DFT results

compound  symmetry  theory  bulk modulus B0 [GPa]
ordered Cd0.75Zn0.25Te0.75Se0.25  R3m, rhombohedral  PET-OMAD-S (machine-learned potential)  44
HfTi2N3  I4/mmm, tetragonal  PBE  262
β-magnesium dichloride  P-3m1, trigonal  PBE+D4  25
BaGaO2F  P4/mmm  SevenNet-l3i5 (machine-learned potential)  120